Computed values

Sc2SiGeO7 [Cm], -1.5% biaxial strain in the (001) plane by AK13 => mean electronic relative permittivity 3.368, long-wavelength refractive index (mean over directions) 1.835
Pb4SnS3Se2 [I4mm] by r2SCAN (remark: without LO-TO splitting) => highest zone-center phonon frequency 221 cm⁻¹
Y2CuAu [Fm-3m] by PBEsol => elastic constant C44 38.88 GPa, Poisson's ratio (Hill average) 0.323, longitudinal speed of sound in a polycrystal 3.989 km/s, transverse speed of sound in a polycrystal 2.041 km/s, elastic Debye temperature 245.5 K
Sc2HfN2 [R-3m] by r²SCAN+D3(BJ) => lattice constant a 3.202 Å, lattice constant c 23.63 Å, density 7.039 g/cm³, mean distance to the nearest neighbour 2.222 Å